Simulation summary

crystal	space group	method	remark	top optical phonon [cm-1]
PbZrO3	Amm2	DFT-PBEsol	without LO-TO splitting	557